Computed values

| formula | space group | case | functional | remark | result |
|---|---|---|---|---|---|
| In10PN | P2/m | lattice fixed to that of Y10PN | PBEsol | - | ⟨dNN⟩ 2.889 angstrom; mean radius of the first coordination shell around the indium site 3.493 angstrom |
| BeCd3S4 | P-43m | -0.5% biaxial strain in the (001) plane | r2SCAN | - | calculated VBM–CBM gap 2.16 eV |
| Ba3In2As4 | C2/c | - | r2SCAN | - | volumetric mass density 5.318 g cm⁻³; ⟨dNN⟩ 2.863 angstrom; lattice constant a 14.40 angstrom; b 11.19 angstrom; cell length c 7.294 angstrom; β (conventional cell) 90.10 degrees |
| GaAl7N8 | Cmmm | - | HSE06 | - | calculated VBM–CBM gap 4.90 eV |
| K2PbF2Cl2 | I4/mmm | - | HSE06 | - | volumetric mass density 3.427 g cm⁻³; ⟨dNN⟩ 2.746 angstrom; lattice constant a 4.766 angstrom; cell length c 16.82 angstrom; mean K-site bond distance (CN = 9) 3.360 angstrom |
| SnBi4Se7 | P-3m1 | - | HLE17 | - | calculated VBM–CBM gap 0.85 eV |
| Mn5Co | P-62m | - | MACE-MPA-0 (machine-learned potential) | without LO-TO splitting | highest-frequency Γ mode without LO–TO splitting 219 cm-1 |
| HfZr3CN3 | Pm-3m | - | LDA | - | lowest zone-centre optic mode frequency (negative when imaginary) 172.1 cm-1 |
| Au3Pd2 | I4/mmm | - | r2SCAN | without LO-TO splitting | highest-frequency Γ mode without LO–TO splitting 179 cm-1 |
| NaCuHgSnSe4 | I-4 | +2.4% biaxial strain in the (110) plane, other dimensions held | r2SCAN | - | lowest zone-centre optic mode frequency (negative when imaginary) 33.17 cm-1 |
| CsScO2 | P6_3/mmc | - | HSE06 | without LO-TO splitting | highest-frequency Γ mode without LO–TO splitting 584 cm-1 |
| KNbS2 | P-6m2 | - | HSE06 | - | calculated VBM–CBM gap 1.31 eV |
| PdSi2 | I4/mcm | - | HSE06 | - | cell volume per atom 14.7 A^3/atom |
| Mg2PbSnSe4 | P2/m | - | PET-MAD-S 1.6 (machine-learned potential) | without LO-TO splitting | highest-frequency Γ mode without LO–TO splitting 231 cm-1 |
| HfV2C2 | R-3m | - | r2SCAN+SOC | - | electronic DOS in a window of about ±0.2 eV centered on the Fermi energy 0.377 states/eV per atom |
| Cu2PdSn | P4/mmm | - | PET-OMAD-S (machine-learned potential) | - | VRH shear modulus G 34.43 GPa; E_VRH 95.07 GPa; max. Γ phonon freq. (computed cell) 216.3 cm-1; alloy formation enthalpy from the Pm-3m parent compounds Pd3Sn and Cu3Sn -17.30 meV atom⁻¹; isotropic Poisson ratio (VRH) 0.381; speed of sound (longitudinal, polycrystalline) 4.199 km/s |